crystal; space group; method; heat of formation [eV per atom]
MoNiTi2; P4/mmm, tetragonal; PBEsol; -0.29
Au3Cu2; C2/m, monoclinic; PET-OMAD-S (machine-learned potential); -0.03
Nb4Ru; I4/m, tetragonal; PET-MAD-S 1.6 (machine-learned potential); -0.15
CaRuN; P42/mmc; LDA; -0.66